{"formula": "wurtzite-derived Zn2PN3", "case": "neutral vacant zinc site, Zn-rich regime", "xc": "DFT (r2SCAN)", "unrelaxed formation energy [eV]": 5.12, "change of net moment [μB]": 2}
{"formula": "triclinic Sr4Hf3ZrO12 (strontium hafnium zirconium oxide)", "sg": "P-1, triclinic", "case": "neutral vacant strontium site, Sr-rich chemical potentials, position 2i, (x, y, z) = (0.49, 0.97, 0.25)", "xc": "DFT (r2SCAN)", "unrelaxed formation energy [eV]": 10.74, "change of net moment [μB]": 2}
{"formula": "Ba2ZnTeO6", "sg": "R-3m", "case": "(01-12) surface, ending in Ba over O", "xc": "DFT (r2SCAN)", "surface energy [J/m2]": 0.83}
{"formula": "cubic diamond (C)", "case": "nitrogen–aluminum complex (N_C–Al_C)", "xc": "hybrid DFT (HSE06)", "remark": "shallow levels aren't counted", "highest stable charge [e]": 1, "lowest stable charge [e]": -2}